First-principles data

| compound | symmetry | functional | ΔE_f [eV/atom] |
|---|---|---|---|
| C14H13N3O4S | P-1 | r2SCAN+rVV10 | -0.10 |